First-principles data

Formula & Symmetry & Case & Theory & Calculated energy gap [eV] & measured \\
\hline
orthorhombic TaBaO3 & Cmmm, orthorhombic & at the lattice parameters of SrTaO3 & DFT (LDA) & 0.00 & - \\
Te2Se & P63mc & at 3 GPa & HISS & 0.66 & - \\
orthorhombic AgV5 & Cmmm, orthorhombic & - & optB88-vdW & 0.00 & - \\
RuNi3Ge2 & P4mm & - & DFT (LDA) & 0.00 & - \\
rhombohedral SnLa2BaO6 & R3, rhombohedral & uniaxial strain ε = -3% along [0001] & RS-DDH & 5.48 & - \\
rhombohedral AlInN2 & R3m, rhombohedral & - & evGW0@r2SCAN & 1.93 & Al0.5In0.5N (alloy, wurtzite, P63mc): optical gap 2.56 eV (film, sputtered on sapphire, degenerate n-type 10^20-10^21 cm-3, Burstein-Moss shifted) \\
orthorhombic ScSbO4 & Cmmm, orthorhombic & - & r2SCAN0 & 4.51 & - \\
cubic Cu4NbZn & F-43m, cubic & - & DFT-PBEsol & 0.00 & - \\
orthorhombic SnSi2Ge & Imm2, orthorhombic & - & DFT-HSE06 & 0.48 & - \\
orthorhombic InScN2 & Pmmm, orthorhombic & - & DFT-HSE06 & 2.28 & - \\
monoclinic Ag3LiGe2O6 & P2_1, monoclinic & - & DFT-HSE06 & 1.84 & - \\
SnO & P63mc & - & vdW-DF3-opt2 & 0.82 & SnO (P4/nmm): band gap 0.7 eV (indirect, approximate) \\
BaCa2LaCu & P4/mmm & - & r2SCAN+rVV10 & 0.00 & - \\
hexagonal Ag5Pt & P-6m2, hexagonal & - & HISS & 0.00 & - \\
cubic CrBa2SbO6 & Fm-3m, cubic & -0.75% (111) biaxial strain & DFT-HSE06 & 2.76 & - \\
monoclinic InWO4 & P2_1/c, monoclinic & uniaxial strain ε = -2.4% along [100] & rev-vdW-DF2 & 0.00 & - \\